Computed values

a Si dangling bond (backed by three O) near the interface of SiO2 on the polar faces of 4H-SiC, 4.6 Å into the amorphous SiO2 from interface 1, the Si face, (0001), of 4H-SiC against SiO2, total charge 0, reaction: Si• + H2 → Si-H + H; r2SCAN meta-GGA (remark: one path at one site in one model; the same calculation in HSE06 missed its lab check); forward reaction barrier: 0.45 eV; backward barrier: 0.09 eV; ΔE_rxn: 0.36 eV
O vacancy near the interface of SiO2 on Si0.75Ge0.25(001) strained to Si, 0.1 Å into the amorphous SiO2 from interface 1, total charge 0, reaction: Si-Si + H2O → Si-OH + H-Si; HSE06 hybrid DFT (remark: one path at one site in one model; not checked against measurements); forward reaction barrier: 1.50 eV; backward barrier: 2.68 eV; ΔE_rxn: -1.18 eV
regular silicon-silicon bond near the interface of SiO2 with (001) silicon (structural model 3), 1.6 Å into the Si from interface 1, total charge 0, reaction: Si-Si + H2O → Si-OH + H-Si; r2SCAN+rVV10 (remark: one path at one site in one model; may include a change elsewhere in the stack; not checked against measurements); forward reaction barrier: 2.95 eV; backward barrier: 3.21 eV; ΔE_rxn: -0.26 eV
V_O defect in the interface region of a-SiO2 on a-InGaZnO4, 1.6 Å into the amorphous SiO2 from interface 1, total charge +2, reaction: H in the O vacancy + H on a nearby anion → the vacancy + H2; r2SCAN meta-GGA (remark: one path at one site in one model; an end point may not be fully relaxed; may include a change elsewhere in the stack; more than one step, with one saddle converged; the path dips below its start; not checked against measurements); forward reaction barrier: 1.03 eV
V_O near an interface of HfO2/SiO2/Si(001), 0.3 Å into the Si from interface 1, the upper (001) face of Si against SiO2, total charge 0, reaction: Si-Si + H2 → Si-H + H-Si; HISS (remark: one path at one site in one model; not checked against measurements); forward reaction barrier: 2.54 eV; backward barrier: 1.76 eV; ΔE_rxn: 0.78 eV